Computed values

Calculations on Ca$_{5}$Se$_{4}$Te (I4/m) with GW (G₀W₀@r2SCAN) yield a computed minimum direct band gap of 4.230 eV.
Calculations on CdK$_{2}$SiS$_{4}$ (I$\bar{4}$2m) (in the unit cell of Ag$_{2}$CdSiS$_{4}$) with HSE yield a computed minimum direct band gap of 3.463 eV.
Calculations on PtSn$_{2}$S$_{3}$Se$_{3}$ (P3m1) ([1$\bar{1}$00] axis strained uniaxially by +0.5%) with TPSSh yield a computed minimum direct band gap of 1.815 eV.
Calculations on HfLi$_{2}$K$_{2}$Se$_{4}$ (C2/m) with HSE yield a computed minimum direct band gap of 1.901 eV, a shear modulus (VRH average) of 20.45 GPa, a polycrystalline Young's modulus (Hill) of 50.86 GPa, a ν$_{VRH}$ of 0.243, a polycrystalline longitudinal sound velocity of 3.684 km s⁻¹ and a polycrystalline transverse sound velocity of 2.145 km s⁻¹.